Computed values

When an interstitial N atom in bixbyite In2O3 (charge +1, spin 1, about C1 symmetry, nucleus: In with 5 O at 2.08 to 2.20 Å and 1 N at 2.25 Å, 2.25 Å from the atom with the most spin) is calculated with HSE06 hybrid DFT, the ¹¹⁵In nuclear quadrupole coupling constant is 163 MHz, the asymmetry parameter η is 0.30, the spin-up minus spin-down electron count in the atom's Voronoi cell is 0.024 electrons, the s-projected spin magnetization within the atom's PAW sphere is 0.002 electrons, the p contribution to the site's PAW-sphere spin magnetisation is 0.010 electrons and the d-orbital spin population in the atom's PAW sphere is 0.015 electrons.
When Li replacing Zn complexed with a vacancy on the O sublattice in InGaZnO4 (space group P2/m) (Ga and Zn ordered in rows, charge 0, spin 1/2, on the O site with 3 In and 1 Zn at a mean 2.12 Å, about Cs symmetry, nucleus: In with 6 O at 2.14 to 2.21 Å, 5.79 Å from the atom with the most spin) is calculated with HSE06 hybrid DFT (remark: this charge is never the stable one), the ¹¹⁵In nuclear quadrupole coupling constant is 151 MHz, the asymmetry parameter η is 0.60, the spin-up minus spin-down electron count in the atom's Voronoi cell is 0.002 electrons and the s-projected spin magnetization within the atom's PAW sphere is 0.002 electrons.